We ran PBEsol on RuCaSr3N4 in P1, no. 1 and found that its average DOS within approximately ±0.4 eV of the Fermi level is 0.460 states/eV per atom and its ω_max(Γ) of the simulation cell is 677.2 1/cm.
When Ga3Al3Ni4Ta2 in I4/mmm, no. 139 is calculated with r2SCAN, the average DOS within approximately ±0.4 eV of the Fermi level is 0.402 states/eV per atom.
When hexagonal Laves phase MoBe2 is calculated with r²SCAN+D3(BJ)-ATM, the average DOS within approximately ±0.4 eV of the Fermi level is 0.273 states/eV per atom.
We ran r2SCAN on antiperovskite InSc3N and found that its average DOS within approximately ±0.4 eV of the Fermi level is 0.445 states/eV per atom.
We ran LDA on Ta3NbSb4O4 in P1 and found that its average DOS within approximately ±0.4 eV of the Fermi level is 0.420 states/eV per atom.
When CdAl in P-3m1, no. 164 (superlattice with a 2 + 2 repeat) is calculated with MS0, the average DOS within approximately ±0.4 eV of the Fermi level is 0.330 states/eV per atom.
We ran optB86b-vdW on In5Ga2As3Bi4 in R3m and found that its average DOS within approximately ±0.4 eV of the Fermi level is 0.146 states/eV per atom.
We ran LDA on ordered Ta0.75Nb0.25Te2 in R-3m, no. 166 and found that its average DOS within approximately ±0.4 eV of the Fermi level is 0.616 states/eV per atom.
We ran HSE06 on In6As2PSb3 in C2/m, no. 12 and found that its average DOS within approximately ±0.4 eV of the Fermi level is 0.397 states/eV per atom and its energy relative to the composition-weighted average of In2AsSb and In2PSb in their R-3m forms is 0.742 meV per atom.
When Ni2CaBaSi2 in P4mm, no. 99 is calculated with r2SCAN, the average DOS within approximately ±0.4 eV of the Fermi level is 0.672 states/eV per atom.
We ran TPSS on Sn3NbS8 in P-3m1, no. 164 (2 GPa) and found that its average DOS within approximately ±0.4 eV of the Fermi level is 0.295 states/eV per atom.
When CaPd2Zn2 in Fmmm is calculated with PBEsol, the average DOS within approximately ±0.4 eV of the Fermi level is 0.354 states/eV per atom.